We ran HSE06 on an O vacancy with 2 N in place of 2 O beside it near the interface of amorphous HfO2 on amorphous In2O3 (1.3 Å into the amorphous In2O3 from interface 1) (remark: one site in one model; shallow levels aren't counted; the defect moves or rebonds away from this site; a more oxidized form may be more stable) and found that its stable charge with the Fermi level at the VBM of amorphous In2O3 is 6 e and its stable charge with the Fermi level at the CBM of amorphous In2O3 is 5 e.